First-principles data

V_O–2H complex near the interface of a-HfO₂ on a-In₂O₃, at a depth of 5.4 Å in amorphous HfO₂ from interface 1 / hybrid DFT (HSE06) (remark: one site in one model; a nearby site is lower; a lower state of another sort isn't counted; a lower structure may be missing; the passivant doesn't stay bonded at the defect; not checked against measurements) / E_bind (>0 if bound) with respect to 2 separate H_i at 5.4 Å inside a-HfO₂, EF at the a-In₂O₃ valence-band maximum: -0.02 eV / binding energy relative to 2 separated H interstitials 5.4 Å deep in amorphous HfO₂ (positive for binding), with the Fermi level at the a-In₂O₃ midgap: -0.02 eV / binding energy (positive if bound) relative to 2 separate atoms of interstitial H 5.4 Å into the amorphous HfO₂, Fermi level at the CBM of amorphous In₂O₃: -0.02 eV